Simulation summary

rhombohedral ordered Mg1.5Zn1.5La in R3m, no. 160 by r2SCAN → density of states N(E) averaged over approximately EF ± 0.4 eV 0.408 states/eV per atom
orthorhombic Ag6Zn7Li in Amm2, no. 38 by PBEsol (remark: doubtful: it relaxed to a cell whose proportions differ from the given one's by over 8%) → atomic volume 15 Å^3/atom
tetragonal Zn3Pd2Ti in P4mm, no. 99, neutral V_Ti, 24-atom cell, chemical potentials of the pure elements by MACE-MPA-0 (machine-learned potential) → E_form 1.2 eV
orthorhombic Mn6V5Ge in Cmmm, no. 65, (010) slab, 12.0 Å slab by BEEF-vdW (remark: doubtful: it includes the strain energy of another functional's geometry) → surface energy σ 2.6 J m-2
tetragonal TiCd2O4 in P4322, no. 95 by r2SCAN → heat of formation -2.2 eV per atom
monoclinic Li5SbO5 in C2/m, no. 12 by r2SCAN → heat of formation -2.1 eV per atom
tetragonal NbLa2O5 in I4/m, no. 87, Fe_Nb, 1 in every 4 substituted by HSE06 → unit cell dimension a 8.917 Å, lattice parameter c 6.088 Å, avg. dopant–NN distance (4 neighbors) 1.801 Å, per-atom volume change ΔV/V0 -2.483 %
In2AlGaSe4 in Pm by AM05 → directionally averaged hole effective mass (harmonic mean) 0.435 m₀, excess enthalpy over a mechanical mixture of Pmn21 InGaSe2 and Pmn21 InAlSe2 1.784 meV atom⁻¹
tetragonal MnCaSb2 in P4/nmm, no. 129, (100) slab, 4.3 Å slab by PBEsol (remark: not the ground state) → density of states N(E) averaged over approximately EF ± 0.2 eV 0.389 states/eV per atom, largest atomic spin magnetic moment 3.364 μB
Ir2RhAl3 in P4/mmm, neutral Rh vacancy, 24-atom cell, from the pure elements by r²SCAN+SOC → E_form 2.2 eV
orthorhombic NiFe3Mn4Ge4 in Imm2, no. 44 by r2SCAN (remark: doubtful) → excess enthalpy over a mechanical mixture of P63/mmc MnFeGe and P63/mmc MnNiGe -5.049 meV atom⁻¹
trigonal PbNaCsF6 in P312, no. 149, neutral V_F, 27-atom cell, chemical potentials of the pure elements by r²SCAN+rVV10 → E_form 3.4 eV